DFT results

| compound | symmetry | case | functional | remark | result | observed |
|---|---|---|---|---|---|---|
| Zr2SSe3 | Cm | - | r2SCAN+D3(BJ) | - | electronic density of states near the Fermi level (within about 0.2 eV) 0.381 states/eV per atom | - |
| Sc2VAlO6 | R3 | - | AM05 | - | electronic density of states near the Fermi level (within about 0.2 eV) 0.585 states/eV per atom; DOS spin polarization near E$_{F}$ 100 %; max. atomic spin moment m$_{s}$ 1.730 μB | - |
| Mn$_{3}$Si | Pm-3n | spins alternating (111) planes | LDA | - | electronic density of states near the Fermi level (within about 0.2 eV) 1.740 states/eV per atom; max. atomic spin moment m$_{s}$ 0.000 μB | Mn3Si (DO3, Fm-3m): ordered moment = 1.7 μB (for Mn, B site, neutron diffraction) |
| Ta$_{5}$RuGe$_{2}$ | P-4m2 | - | r2SCAN+D3(BJ)-ATM | - | electronic density of states near the Fermi level (within about 0.2 eV) 0.401 states/eV per atom | - |
| Nb7Si | I4/mmm | - | PBEsol | - | electronic density of states near the Fermi level (within about 0.2 eV) 1.056 states/eV per atom | - |
| NbV$_{3}$CN$_{3}$ | P3m1 | - | TPSS | - | electronic density of states near the Fermi level (within about 0.2 eV) 0.493 states/eV per atom; DOS spin polarization near E$_{F}$ -19.98 %; max. atomic spin moment m$_{s}$ 0.784 μB | - |
| W$_{2}$TaSe$_{6}$ | Cm | on the lattice of W2VSe6 | mBEEF | - | electronic density of states near the Fermi level (within about 0.2 eV) 0.388 states/eV per atom | - |
| Nb5W2 | R-3m | - | r²SCAN | - | electronic density of states near the Fermi level (within about 0.2 eV) 0.964 states/eV per atom | - |
| Zr$_{2}$WSi$_{2}$ | P4/mbm | - | HSE12s | - | electronic density of states near the Fermi level (within about 0.2 eV) 0.254 states/eV per atom | - |
| Au$_{5}$AgSb | P4/mmm | -4.5% biaxial strain in the (100) plane, other dimensions held | HSE06 | - | electronic density of states near the Fermi level (within about 0.2 eV) 0.299 states/eV per atom | - |
| W$_{2}$Si$_{3}$ | C2/m | - | r²SCAN | - | electronic density of states near the Fermi level (within about 0.2 eV) 0.418 states/eV per atom | - |
| VNi | I41/amd | - | HSE06 | - | electronic density of states near the Fermi level (within about 0.2 eV) 0.419 states/eV per atom; DOS spin polarization near E$_{F}$ -4.63 %; max. atomic spin moment m$_{s}$ 1.337 μB | - |
| Sb$_{3}$AsSeS$_{2}$ | Cm | - | rev-vdW-DF2 | doubtful | electronic density of states near the Fermi level (within about 0.2 eV) 0.134 states/eV per atom | - |
| Hf$_{2}$S | P6$_{3}$/mmc | -2.4% uniaxial strain along [1-100] | HSE06 | doubtful | electronic density of states near the Fermi level (within about 0.2 eV) 0.353 states/eV per atom | - |
| Ag$_{9}$Cu | P4/m | -3% biaxial strain in the (100) plane | PBEsol | - | electronic density of states near the Fermi level (within about 0.2 eV) 0.263 states/eV per atom; E$_{strained}$ − E$_{unstrained}$ 13.19 meV per atom; average in-plane stress (tensile positive) -4.598 GPa | - |
| TiSe$_{2}$ | P6$_{3}$mc | -0.8% biaxial strain in the (0001) plane | rev-vdW-DF2 | - | electronic density of states near the Fermi level (within about 0.2 eV) 0.348 states/eV per atom; E$_{strained}$ − E$_{unstrained}$ 1.032 meV per atom; average in-plane stress (tensile positive) -0.901 GPa | - |
| Fe$_{6}$InSb | P4/mmm | +3.6% biaxial strain in the (001) plane, other dimensions held | HSE12 | - | electronic density of states near the Fermi level (within about 0.2 eV) 0.383 states/eV per atom; DOS spin polarization near E$_{F}$ -54.97 %; max. atomic spin moment m$_{s}$ 3.333 μB | - |
| Zr$_{4}$PtSi$_{4}$ | C2/m | - | HSE12s | - | electronic density of states near the Fermi level (within about 0.2 eV) 0.450 states/eV per atom | - |
| AlRuNi2C | P4/mmm | - | HSE06 | - | electronic density of states near the Fermi level (within about 0.2 eV) 0.305 states/eV per atom; G$_{Hill}$ 105.0 GPa; Hill-averaged Young's modulus 275.4 GPa; elastic tensor component C$_{11}$ 369.0 GPa; elastic tensor component C$_{12}$ 190.3 GPa; elastic tensor component C$_{13}$ 127.6 GPa | - |
| Ru$_{3}$Zn | Imm2 | - | LDA | - | electronic density of states near the Fermi level (within about 0.2 eV) 0.998 states/eV per atom; Fermi-surface average of v$_{F}$ 3.002 10⁵ m/s | - |
| L12 Ni$_{3}$Fe | - | +4.5% biaxial strain in the (111) plane | PBEsol+SOC | - | electronic density of states near the Fermi level (within about 0.2 eV) 0.784 states/eV per atom; max. atomic spin moment m$_{s}$ 2.931 μB; largest absolute orbital contribution to an atom's magnetic moment 0.059 μB | unstrained Ni3Fe (Pm-3m): ordered moment = 3 μB (for Fe, ordered alloy, approximate value, neutron scattering) |
| Ca$_{2}$TiRh$_{3}$ | R-3m | - | OFR2 | - | electronic density of states near the Fermi level (within about 0.2 eV) 0.803 states/eV per atom | - |
| Mn$_{2}$Fe$_{3}$Pt$_{3}$ | R-3m | on the lattice of Mn2Fe3Co3 | PBEsol | - | electronic density of states near the Fermi level (within about 0.2 eV) 1.097 states/eV per atom; DOS spin polarization near E$_{F}$ 2.20 %; max. atomic spin moment m$_{s}$ 1.444 μB | - |
| ordered Ge$_{0.5}$Si$_{3.5}$C | Imm2 | +2.25% shear strain between [010] and [001] | HSE06 | - | electronic density of states near the Fermi level (within about 0.2 eV) 0.043 states/eV per atom; E$_{strained}$ − E$_{unstrained}$ 2.758 meV per atom; shearing stress 2.506 GPa | - |